Computed values

Calculations on rhombohedral Co3Sn2Zr2 in R3m with r2SCAN yield a bulk modulus of 134 GPa.

Calculations on F incorporated on the O sublattice in monoclinic LaO9V3 in P2_1/m with the study of a defect in HSE06 (with r2SCAN's lattice and size correction) yield a dopant donor level below the conduction-band bottom, by HSE06 of 2.23 eV.

With r2SCAN+rVV10, we obtain for tetragonal CaF10SrY2 in I4/mmm a calculated band gap of 6.90 eV.

With r2SCAN+rVV10, we obtain for hexagonal Mo3NaNbS2Se6 in P6_3/mmc a shear modulus of 26 GPa and a Young's modulus of 64 GPa.

With r2SCAN, we obtain for Ca6Sn2O in Fm-3m a magnetic moment of 0.00 μB per atom.

Calculations on monoclinic MnRuTe4 in P2/m with r2SCAN yield a volume of 25.2 Å³ per atom.

With r2SCAN, we obtain for monoclinic FGaO4W in C2/c a density of 5.69 g/cm³ and a cohesive energy of 5.62 eV/atom.

With r2SCAN, we obtain for the monoclinic Au12C25V36(001) surface in C2/m an adsorption energy of whole H2O in r2SCAN of -0.25 eV.

With r2SCAN+rVV10, we obtain for tetragonal Be6Hg32LiMoSe40 in P-4 a magnetic moment of 0.03 μB per atom.

Calculations on the orthorhombic ClScSi3Zr(010) surface in Cmcm with r2SCAN yield a work function of 3.54 eV.

With r2SCAN, we obtain for the cubic CCr3V3(111) surface in Fd-3m (NSP calculation) a surface energy of 2.97 J/m².

Experimentally, Nb2O5 (C2/c) has a density of 5.29 g/cm³ (B, X-ray). Experimentally, Nb2O5 (phase not stated) has a cohesive energy of 6.85 eV per atom (atomization enthalpy at 298 K, from measured heats, thermochemical cycle). With r2SCAN, we obtain for monoclinic Nb2O5 in C2/c a density of 4.51 g/cm³, an energy above competing phases of 6 meV/atom and a cohesive energy of 6.75 eV/atom.